Computed values

| Formula | Case | Method | Remark | Adsorption energy prior to reaction (negative values indicate binding) [eV] |
|---|---|---|---|---|
| α-cristobalite SiO<sub>2</sub>(101) with a single-silanol surface concentration of 4.9 × 10¹⁴ cm⁻² | reaction Ga-O-H* + Ti(OMe)4 → Ga-O-Ti(OMe)3* + MeOH (next cycle's ligand exchange; following O-H* + GaMe3 → O-GaMe2* + CH4 and then O-GaMe2* + H2O → O-GaMe(OH)* + CH4 and then O-GaMe(OH)* + H2O → O-Ga(OH)2* + CH4; the grafted Ga is bonded to one O and one OH of the surface), calculated in a cell of 1.63 square nanometers | r2SCAN+rVV10 | not checked against measurements; includes a rearrangement of the surface; other bonds change too; the reference surface relaxed to a lower form; the starting fragment isn't quite the equation's | -1.64 |